Calculated properties

[r2SCAN+rVV10] EtOH adsorbed on bare amorphous Al2O3, coverage 0.90 per nm², intact (remark: not checked against measurements; one small patch, and a learned potential made the glass; at best metastable, as a reacted form is lower in r2SCAN+rVV10): adsorption energy E_ads (negative = exothermic) = -1.58 eV
[r2SCAN+rVV10//rev-vdW-DF2] HCHO adsorbed on Al-terminated NiAl(100) (remark: the same calculation in rev-vdW-DF2 missed its lab check): E_ads (negative if bound) = -2.97 eV, ΔEf (vs. CH4(g), H2O(g), H2(g)) = -0.36 eV
[RPBE-D3//r2SCAN+rVV10] SiHMe3 adsorbed on fluorinated anatase TiO2(101), with 5.2 terminal F and 5.2 bridging F per nm², coverage 0.86 per nm², intact (remark: not checked against measurements; at best metastable, as a reacted form is lower in r2SCAN+rVV10): adsorption energy E_ads (negative = exothermic) = -0.40 eV
[RPBE//rev-vdW-DF2] CoCl2 on Co/Si-terminated CoSi(100) in the presence of preadsorbed silicon (13.7 × 10¹⁴ atoms/cm²), 1.17 nm² cell (remark: the same calculation in rev-vdW-DF2 missed its lab check on clean surfaces; it may split as it lands): E_ads (negative if bound) = -2.38 eV, change in adsorption energy relative to the clean surface (positive = weaker binding) = 0.22 eV